When PNbS4 (I-4) is calculated with MACE-MPA-0 (machine-learned potential), the Hill shear modulus is 3.46 GPa, the modulus of elasticity (Hill average) is 8.99 GPa, the elastic constant C11 is 9.33 GPa, the elastic constant C12 is 2.84 GPa, the elastic constant C13 is 8.53 GPa and the elastic constant C33 is 23.89 GPa.

When CdZnSn2O6 (R3) is calculated with SevenNet-0 (machine-learned potential), the Hill shear modulus is 34.01 GPa, the modulus of elasticity (Hill average) is 93.96 GPa, the elastic constant C11 is 239.3 GPa, the elastic constant C12 is 129.5 GPa, the elastic constant C13 is 84.68 GPa and the elastic constant C33 is 158.5 GPa.

We ran MACE-MPA-0+D3(BJ) (machine-learned potential) on CO2 (Fd-3m) and found that its Hill shear modulus is 155.8 GPa, its modulus of elasticity (Hill average) is 397.8 GPa, its elastic constant C11 is 424.6 GPa, its elastic constant C12 is 232.4 GPa and its elastic constant C44 is 215.5 GPa. When CO2 (solid, Pa-3) is measured, the Young's modulus is 13.12 GPa (80 K).

When SiGe (Imm2) is calculated with SevenNet-0 (machine-learned potential), the Hill shear modulus is 32.79 GPa, the modulus of elasticity (Hill average) is 85.03 GPa, the VRH Poisson's ratio is 0.297, the Vickers hardness (empirical model) is 4.951 GPa, the longitudinal wave speed cL in a polycrystal is 5.443 km/s and the polycrystalline shear wave velocity is 2.927 km/s.

When hexagonal close-packed silver (started as hcp) is calculated with EAM (force field), the Hill shear modulus is 36.14 GPa, the modulus of elasticity (Hill average) is 97.09 GPa, the energy relative to the face-centred cubic (fcc) structure is 0.33 meV/atom, the VRH Poisson's ratio is 0.343, the longitudinal wave speed cL in a polycrystal is 3.803 km/s and the polycrystalline shear wave velocity is 1.857 km/s. In the lab, Ag (Fm-3m) shows a shear modulus of 30.3 GPa (293 K, isotropic aggregate), a longitudinal speed of sound of 3.6 km/s (isotropic) and a transverse speed of sound of 1.59 km/s (293 K, isotropic solid). In the lab, Ag (fcc, Fm-3m) shows a Young's modulus of 76 GPa and a Poisson's ratio of 0.37 (annealed).

We ran GGA-PBE on lonsdaleite germanium and found that its Hill shear modulus is 43.81 GPa, its modulus of elasticity (Hill average) is 105.6 GPa, its elastic constant C11 is 122.4 GPa, its elastic constant C12 is 31.14 GPa, its elastic constant C13 is 22.06 GPa and its elastic constant C33 is 143.1 GPa. Experimentally, Ge (Fd-3m) has a shear modulus of 53.82 GPa (298 K, quasi-isotropic) and a Young's modulus of 132 GPa.

When rock-salt tin selenide (Fm-3m) is calculated with SCAN, the Hill shear modulus is 32.13 GPa, the modulus of elasticity (Hill average) is 80.40 GPa, the elastic constant C11 is 138.3 GPa, the elastic constant C12 is 11.63 GPa, the elastic constant C44 is 19.65 GPa and the VRH Poisson's ratio is 0.251. Experimentally, SnSe (Pnma) has a shear modulus of 9.7 GPa (ultrasonic pulse echo) and a Poisson's ratio of 0.37 (ultrasonic pulse echo). Experimentally, SnSe (α, Pnma) has a Young's modulus of 39 GPa.

When PbGeSi2N4O2 (P1) is calculated with MACE-MPA-0 (machine-learned potential), the Hill shear modulus is 43.71 GPa, the modulus of elasticity (Hill average) is 110.9 GPa, the VRH Poisson's ratio is 0.269, the longitudinal wave speed cL in a polycrystal is 5.329 km/s, the polycrystalline shear wave velocity is 2.997 km/s and the elastic Debye temperature θD is 407.4 K.

We ran GFN1-xTB (tight binding) on wurtzite CuCl (P63mc) and found that its Hill shear modulus is 12.31 GPa, its modulus of elasticity (Hill average) is 34.53 GPa, its elastic constant C11 is 75.18 GPa, its elastic constant C12 is 51.55 GPa and its elastic constant C13 is 48.34 GPa. In experiments on CuCl (F-43m), the Young's modulus is 24.8 GPa. In experiments on CuCl (zincblende, F-43m), the shear modulus is 8.78 GPa (Hill average from single-crystal stiffnesses, ultrasonic pulse).

When TiSi2C3 (P3m1) is calculated with PET-MAD-S 1.6 (machine-learned potential), the Hill shear modulus is 116.3 GPa, the modulus of elasticity (Hill average) is 289.9 GPa, the elastic constant C11 is 388.7 GPa, the elastic constant C12 is 94.95 GPa, the elastic constant C13 is 86.75 GPa and the elastic constant C33 is 399.1 GPa.

When TaNb2CN2 (C2) is calculated with PET-OMat-S (machine-learned potential), the Hill shear modulus is 196.9 GPa and the modulus of elasticity (Hill average) is 486.8 GPa.

We ran PET-MAD-S 1.6 (machine-learned potential) on W2MoO9 (Cmmm) and found that its Hill shear modulus is 110.3 GPa and its modulus of elasticity (Hill average) is 271.1 GPa.

When Sc4InN5 (R-3m) is calculated with PET-OMAD-S (machine-learned potential), the Hill shear modulus is 129.4 GPa, the modulus of elasticity (Hill average) is 318.5 GPa, the elastic constant C11 is 395.7 GPa, the elastic constant C12 is 106.0 GPa, the elastic constant C13 is 97.73 GPa and the elastic constant C33 is 378.8 GPa.

We ran GGA-PBEsol on B2NP (P3m1) and found that its Hill shear modulus is 191.3 GPa, its modulus of elasticity (Hill average) is 446.0 GPa, its elastic constant C11 is 462.0 GPa, its elastic constant C12 is 91.16 GPa, its elastic constant C13 is 62.35 GPa and its elastic constant C33 is 664.7 GPa.

When Al2PAs (R3m) (on the lattice of Ga2PAs) is calculated with GFN1-xTB (tight binding), the Hill shear modulus is 29.29 GPa, the modulus of elasticity (Hill average) is 72.45 GPa, the elastic constant C11 is 90.34 GPa, the elastic constant C12 is 27.71 GPa, the elastic constant C13 is 20.04 GPa and the elastic constant C33 is 96.51 GPa.

When CdHgCl2Br2 (P2_1/m) is calculated with PET-OMat-S+D3(BJ) (machine-learned potential), the Hill shear modulus is 6.38 GPa and the modulus of elasticity (Hill average) is 17.11 GPa.

We ran PET-OMat-S (machine-learned potential) on Mn3Ni3AsP2 (P-62m) (remark: not the ground state) and found that its Hill shear modulus is 56.90 GPa, its modulus of elasticity (Hill average) is 148.6 GPa, its elastic constant C11 is 213.3 GPa, its elastic constant C12 is 79.32 GPa, its elastic constant C13 is 102.8 GPa and its elastic constant C33 is 157.9 GPa.

When YGdCuO4 (Cmcm) is calculated with MACE-MPA-0 (machine-learned potential), the Hill shear modulus is 60.02 GPa and the modulus of elasticity (Hill average) is 159.0 GPa.

When Ni3Al7 (Im-3m) is calculated with MACE-MPA-0 (machine-learned potential), the Hill shear modulus is 59.98 GPa, the modulus of elasticity (Hill average) is 154.0 GPa, the elastic constant C11 is 216.8 GPa, the elastic constant C12 is 69.30 GPa and the elastic constant C44 is 52.22 GPa.

We ran PET-MAD-S 1.6 (machine-learned potential) on Sn5Ge2Si3 (R3m) and found that its Hill shear modulus is 27.21 GPa, its modulus of elasticity (Hill average) is 69.76 GPa, its elastic constant C11 is 91.77 GPa, its elastic constant C12 is 34.72 GPa, its elastic constant C13 is 30.64 GPa and its elastic constant C33 is 104.2 GPa.

We ran r2SCAN+D3(BJ)-ATM on Ga3AsSb2 (I-4m2) and found that its Hill shear modulus is 38.32 GPa, its modulus of elasticity (Hill average) is 94.91 GPa, its elastic constant C11 is 118.2 GPa, its elastic constant C12 is 20.69 GPa and its elastic constant C13 is 42.48 GPa.

When SnSi5 (Imm2) is calculated with GGA-PBEsol, the Hill shear modulus is 51.80 GPa, the modulus of elasticity (Hill average) is 128.3 GPa, the VRH Poisson's ratio is 0.238, the Vickers hardness (empirical model) is 7.822 GPa and the longitudinal wave speed cL in a polycrystal is 6.818 km/s.

When Mo2Se3Te (P-3m1) (P-3m1 order with 24% unlike pairs) is calculated with PET-OMat-S+D3(BJ) (machine-learned potential), the Hill shear modulus is 32.27 GPa, the modulus of elasticity (Hill average) is 80.30 GPa, the maximum phonon frequency at Γ (simulation cell) is 343.0 cm^-1, the ΔE relative to the P3m1 ordered structure (6% unlike pairs) is -0.258 meV/atom and the VRH Poisson's ratio is 0.244.

When TiSiO4 (titanium orthosilicate) (P2) is calculated with SevenNet-l3i5+D3(BJ) (machine-learned potential), the Hill shear modulus is 16.74 GPa and the modulus of elasticity (Hill average) is 37.44 GPa.